First-principles data

the reaction Mo((CH3)3CN)2Cl2* → Mo(CH3C(CH2)(CH3)N)((CH3)3CN)Cl2* + H* on Mo(110) precovered with 6.8 N per nm² (A = 1.75 nm²) was studied in harmonic transition-state theory on r2SCAN+rVV10//rev-vdW-DF2 (remark: the same calculation in rev-vdW-DF2 missed its lab check on clean surfaces' barriers; the surface itself rearranges; the layer rearranges into a higher form than its reference, and a lower one may exist), where its 300 °C reverse rate constant per site at unit coverages, log10(k/s⁻¹) equals 0.2 and its log10(sr) at 300 °C, with sr the reactive sticking coefficient without blocking by the layer equals 0.0.